First-principles data

compound & symmetry & case & method & remark & result \\
\hline
ZrNBr & Pmmn & - & PBE+D3(BJ) & - & direction-averaged hole mass m$_{h}$ (harmonic mean) 0.702 m0 \\
NiBa$_{2}$B$_{6}$O$_{12}$ & R-3 & - & GGA-PBE & doubtful & direction-averaged hole mass m$_{h}$ (harmonic mean) 6.223 m0 \\
GeTi$_{3}$O$_{8}$ & Pmmm & at the lattice parameters of HfTi$_{3}$O$_{8}$ & revPBE & - & direction-averaged hole mass m$_{h}$ (harmonic mean) 2.117 m0 \\
AlSc$_{3}$N$_{4}$ & C2/m & - & GLLB-SC & - & direction-averaged hole mass m$_{h}$ (harmonic mean) 0.482 m0 \\
ScLuSi$_{2}$O$_{7}$ & C2 & +1.2% equibiaxial strain in (100) & optB88-vdW & - & direction-averaged hole mass m$_{h}$ (harmonic mean) 3.211 m0 \\
Al$_{3}$GaB$_{2}$As$_{6}$ & Cm & biaxially strained by -1.5% in the (001) plane, cell otherwise fixed & rSCAN & - & direction-averaged hole mass m$_{h}$ (harmonic mean) 0.255 m0 \\
BaCaTi$_2$O$_6$ & P4mm, no. 99 & - & PW91 & - & direction-averaged hole mass m$_{h}$ (harmonic mean) 1.424 m0 \\
CuAuRb$_{2}$O$_{2}$ & C2/m & - & GGA-PBE & doubtful & direction-averaged hole mass m$_{h}$ (harmonic mean) 0.644 m0 \\
BiAgCs$_{2}$Br$_{6}$ & Fm-3m & - & r²SCAN & - & direction-averaged hole mass m$_{h}$ (harmonic mean) 0.391 m0 \\
AlSc$_{2}$N$_{3}$ & P-3m1 & - & WC & - & direction-averaged hole mass m$_{h}$ (harmonic mean) 0.435 m0 \\
Ge$_{3}$Si$_{3}$N$_{8}$ & Cc & - & r²SCAN & doubtful & direction-averaged hole mass m$_{h}$ (harmonic mean) 1.505 m0 \\
Zn$_{2}$SeTe & R3m & - & GGA-PBEsol & - & direction-averaged hole mass m$_{h}$ (harmonic mean) 0.240 m0 \\
Pb3SnTi2O9 & P4mm & - & LDA+U & - & direction-averaged hole mass m$_{h}$ (harmonic mean) 0.604 m0 \\
RbNaLi2O2 & Pmn21 & - & r²SCAN & - & direction-averaged hole mass m$_{h}$ (harmonic mean) 2.171 m0 \\
Au$_{6}$Cs$_{4}$S$_{5}$ & P31m & - & GGA-PBEsol & - & direction-averaged hole mass m$_{h}$ (harmonic mean) 2.668 m0 \\
GeBi$_{3}$SbTe$_{7}$ & P3m1 & pressurized to 1 GPa & LDA (VWN) & doubtful: the gap is so narrow that the bands may be inverted & direction-averaged hole mass m$_{h}$ (harmonic mean) 0.054 m0 \\
Zr$_{3}$Hf$_{2}$O$_{10}$ & I4/mmm & +3% equibiaxial strain in (001) & GGA-PBE & - & direction-averaged hole mass m$_{h}$ (harmonic mean) 0.711 m0; mean in-plane stress (negative in compression) 16.14 GPa \\
TiHfSr$_{2}$O$_{6}$ & Amm2 & - & PBE+rVV10L & - & direction-averaged hole mass m$_{h}$ (harmonic mean) 1.374 m0 \\
ZnHgSiSe$_{2}$S$_{2}$ & P-4 & +1.5% equibiaxial strain in (110) & GGA-PBEsol & - & direction-averaged hole mass m$_{h}$ (harmonic mean) 0.594 m0; strain energy E$_{s}$ 2.341 meV per atom; mean in-plane stress (negative in compression) 1.250 GPa \\
InSc$_{3}$N$_{4}$ & Pm-3m & -1.6% equibiaxial strain in (001) & mBJ & - & direction-averaged hole mass m$_{h}$ (harmonic mean) 0.586 m0 \\
MnCdCl$_{4}$ & - & 2D sheet, in-plane uniaxial ε = -2%, ⊥ shortest lattice translation & GGA-PBE & doubtful & direction-averaged hole mass m$_{h}$ (harmonic mean) 1.731 m0 \\
WSe$_{3}$ & P4/ncc & - & LDA & - & direction-averaged hole mass m$_{h}$ (harmonic mean) 0.586 m0 \\
NbTaS$_{5}$ & Pmm2 & - & GGA-PBE & doubtful: it relaxed to a cell whose proportions differ from the given one's by over 8% & direction-averaged hole mass m$_{h}$ (harmonic mean) 0.875 m0 \\
AlGaP$_{2}$ & R3m & under +1.2% shear between [0001] and [1-100] & GGA-PBE & doubtful: the cell may not be fully relaxed & direction-averaged hole mass m$_{h}$ (harmonic mean) 0.283 m0; strain energy E$_{s}$ 0.406 meV per atom; stress in shear 0.523 GPa \\